Calculated properties

AlCo3Zr2 (space group P63/mmc), substitutional platinum on the cobalt site, dopant: Pt, 16.7% by TM (remark: doubtful: the average over energy may be far from the value at the Fermi level itself, and can even change the other way) => density of electronic states g(E) within roughly 0.4 eV on either side of the Fermi level 0.921 states/eV per atom
SnIrSr5N2 (space group P4/mmm), neutral missing nitrogen atom, calculated in a cell of 36 atoms by r2SCAN+D3(BJ) (remark: not the ground state) => density of electronic states g(E) within roughly 0.4 eV on either side of the Fermi level 0.323 states/eV per atom, spin polarization near the Fermi level -1.42 %, net spin magnetisation per cell 7.825 Bohr magnetons, maximum spin magnetic moment on a single atom 0.783 Bohr magnetons
In2Sr4N (space group I41/amd), substitutional boron on the nitrogen site, sublattice concentration 1/4 by r2SCAN (remark: doubtful: a missing or small moment may come from starting with too little spin, or none) => density of electronic states g(E) within roughly 0.4 eV on either side of the Fermi level 0.624 states/eV per atom
Ag2Pt (space group P2/m) by HISS => density of electronic states g(E) within roughly 0.4 eV on either side of the Fermi level 0.272 states/eV per atom
CoMnV6 (space group P4/mmm), substitutional gallium on the cobalt site, sublattice concentration 1/4 by v2-sregTM => density of electronic states g(E) within roughly 0.4 eV on either side of the Fermi level 0.993 states/eV per atom
Mg3Ag2Y2 (space group C2/m) by r2SCAN => density of electronic states g(E) within roughly 0.4 eV on either side of the Fermi level 0.612 states/eV per atom, VRH shear modulus G 26.32 GPa, Young's modulus E in the Hill approximation 68.48 GPa, polycrystalline Poisson's ratio ν (Hill average) 0.301, longitudinal wave velocity of the polycrystalline aggregate 4.412 km/s, speed of sound (shear waves, polycrystal) 2.355 km/s
CrB-type nickel monoboride by vdW-DF3-opt2 => density of electronic states g(E) within roughly 0.4 eV on either side of the Fermi level 0.312 states/eV per atom
In2CuCo (space group P6/mmm), substitutional lead on the indium site (next to 6 Cu), sublattice concentration 1/18 by PBEsol => density of electronic states g(E) within roughly 0.4 eV on either side of the Fermi level 0.710 states/eV per atom, spin polarization near the Fermi level -51.33 %, net spin magnetisation per cell 8.617 Bohr magnetons, maximum spin magnetic moment on a single atom 0.989 Bohr magnetons
Zn4PdCa2Si3 (space group P-4m2), substitutional gold on the zinc site (site 3 of 3), sublattice concentration 1/12 by WC => density of electronic states g(E) within roughly 0.4 eV on either side of the Fermi level 0.320 states/eV per atom
CuTaGe2 (space group P4/nmm) by SOGGA => density of electronic states g(E) within roughly 0.4 eV on either side of the Fermi level 0.275 states/eV per atom
Ir5GaAl4 (space group P4/mmm), neutral Al vacancy (site 2 of 2), 40-atom cell by r2SCAN => density of electronic states g(E) within roughly 0.4 eV on either side of the Fermi level 0.145 states/eV per atom
Ta2Si (space group Pnma) by PBEsol+SOC => density of electronic states g(E) within roughly 0.4 eV on either side of the Fermi level 0.346 states/eV per atom